compound; space group; theory; remark; CsPbBr₃–RbPbBr₃ mixing energy (Pm3̄m endmembers as reference) [meV/atom]
Br₁₂CsPb₄Rb₃; Im3̄m, cubic; PET-OMAD-S (machine-learned potential); doubtful: the cell and its end members may not have kept one structure; -0.028